DFT results

compound & functional & Ce spin moment [μ_B] \\
\hline
monazite CePO$_{4}$ & r²SCAN+D4 & 0.95 \\
hexagonal Ce$_{2}$O$_{3}$ & PBE0 & 0.92 \\